- CrVTe₄ in #10: rev-vdW-DF2 electronic density of states near the Fermi level (within about 0.2 eV) 0.741 states/eV per atom, spin polarization near E_F 67.95 %, largest atomic spin magnetic moment 2.683 μB
- W₃GeSi₅ in #8, +1.5% uniaxial strain along [010]: DFT-r2SCAN strain energy 4.152 meV per atom, σ (uniaxial, tension positive) 6.544 GPa